Calculated properties

TiNbAl6 (P4/mmm) was studied in r2SCAN meta-GGA, where its lightness in the CIE L*a*b* color space equals 78, its a* value equals -2, its CIE 1976 b* coordinate equals -3 and its C* (CIELAB color) equals 4.

Within r2SCAN meta-GGA, HfMnNiAl5 (I4mm) is found to have a lightness in the CIE L*a*b* color space of 79, an a* value of 0.00, a CIE 1976 b* coordinate of 4 and a C* (CIELAB color) of 4.

Ca3AgIn3Si2 (P-62m, no. 189) was studied in r2SCAN meta-GGA, where its lightness in the CIE L*a*b* color space equals 83, its a* value equals -5, its CIE 1976 b* coordinate equals 6 and its C* (CIELAB color) equals 7.

Within r2SCAN meta-GGA, Ba2Cu4Zn5 (C2/m, no. 12) is found to have a lightness in the CIE L*a*b* color space of 85, an a* value of 0.00, a CIE 1976 b* coordinate of 8 and a C* (CIELAB color) of 8.

Ni4Rh5 (I4/mmm, no. 139) was studied in r2SCAN meta-GGA, where its lightness in the CIE L*a*b* color space equals 88, its a* value equals -1, its CIE 1976 b* coordinate equals 2 and its C* (CIELAB color) equals 2.

La2ScAlO (P4/mmm) was studied in r2SCAN meta-GGA, where its lightness in the CIE L*a*b* color space equals 78, its a* value equals -1, its CIE 1976 b* coordinate equals -2 and its C* (CIELAB color) equals 2.

Within r2SCAN+rVV10, La6Sn2AsSe3 (C2/m, no. 12) is found to have a lightness in the CIE L*a*b* color space of 63, an a* value of -2, a CIE 1976 b* coordinate of -2 and a C* (CIELAB color) of 2.

HfCo2Ni (P4/mmm, no. 123) was studied in r2SCAN meta-GGA, where its lightness in the CIE L*a*b* color space equals 82, its a* value equals -2, its CIE 1976 b* coordinate equals 1 and its C* (CIELAB color) equals 3.

Ir2ZrSn (P63/mmc, no. 194) was studied in r2SCAN meta-GGA, where its lightness in the CIE L*a*b* color space equals 75, its a* value equals -3, its CIE 1976 b* coordinate equals 0.00 and its C* (CIELAB color) equals 3.

Within r2SCAN meta-GGA, K2Au3 (Immm, no. 71) is found to have a lightness in the CIE L*a*b* color space of 74, an a* value of -5, a CIE 1976 b* coordinate of 0.00 and a C* (CIELAB color) of 5.

Na2MgIn (F-43m) was studied in r2SCAN meta-GGA, where its lightness in the CIE L*a*b* color space equals 87, its a* value equals 1, its CIE 1976 b* coordinate equals 0.00 and its C* (CIELAB color) equals 1.

As2Te (P-3m1, no. 164) was studied in r2SCAN+rVV10, where its lightness in the CIE L*a*b* color space equals 88, its a* value equals 0.00, its CIE 1976 b* coordinate equals -4 and its C* (CIELAB color) equals 4.

Within r2SCAN meta-GGA, CaMgNiGe2 (I-4m2, no. 119) is found to have a lightness in the CIE L*a*b* color space of 74, an a* value of -5, a CIE 1976 b* coordinate of -3 and a C* (CIELAB color) of 6.

Nb7Au (P4/mmm, no. 123) was studied in r2SCAN meta-GGA, where its lightness in the CIE L*a*b* color space equals 84, its a* value equals -1, its CIE 1976 b* coordinate equals 7 and its C* (CIELAB color) equals 8.

Within r2SCAN meta-GGA, Sc6Zn5Ge (Cmmm) is found to have a lightness in the CIE L*a*b* color space of 77, an a* value of 1, a CIE 1976 b* coordinate of 4 and a C* (CIELAB color) of 4.

ZrTiAg4 (P4/mmm) was studied in r2SCAN meta-GGA, where its lightness in the CIE L*a*b* color space equals 78, its a* value equals -1, its CIE 1976 b* coordinate equals 9 and its C* (CIELAB color) equals 9.

Ba2PdGa5 (Cmcm, no. 63) was studied in r2SCAN meta-GGA, where its lightness in the CIE L*a*b* color space equals 78, its a* value equals -1, its CIE 1976 b* coordinate equals 1 and its C* (CIELAB color) equals 1.

MgRh3Ge7 (R-3c, no. 167) was studied in r2SCAN meta-GGA, where its lightness in the CIE L*a*b* color space equals 78, its a* value equals 1, its CIE 1976 b* coordinate equals 1 and its C* (CIELAB color) equals 1.

Mg2Ir5CuB2 (P4/mbm, no. 127) was studied in r2SCAN meta-GGA, where its lightness in the CIE L*a*b* color space equals 74, its a* value equals 3, its CIE 1976 b* coordinate equals 1 and its C* (CIELAB color) equals 4.

Within r2SCAN meta-GGA, YPd4In (F-43m, no. 216) is found to have a lightness in the CIE L*a*b* color space of 82, an a* value of -7, a CIE 1976 b* coordinate of 10 and a C* (CIELAB color) of 12.

Within r2SCAN meta-GGA, Ag5Zn4Ga2 (C2/m, no. 12) is found to have a lightness in the CIE L*a*b* color space of 90, an a* value of 0.00, a CIE 1976 b* coordinate of 3 and a C* (CIELAB color) of 3.

ZnBi (P63/mmc, no. 194) was studied in r2SCAN+rVV10, where its lightness in the CIE L*a*b* color space equals 87, its a* value equals 1, its CIE 1976 b* coordinate equals -6 and its C* (CIELAB color) equals 6.

LaNiPtGa2 (P4/nmm, no. 129) was studied in r2SCAN meta-GGA, where its lightness in the CIE L*a*b* color space equals 78, its a* value equals -2, its CIE 1976 b* coordinate equals 6 and its C* (CIELAB color) equals 6.

PdCu2Au6 (C2/m, no. 12) was studied in r2SCAN meta-GGA, where its lightness in the CIE L*a*b* color space equals 81, its a* value equals 2, its CIE 1976 b* coordinate equals 7 and its C* (CIELAB color) equals 7.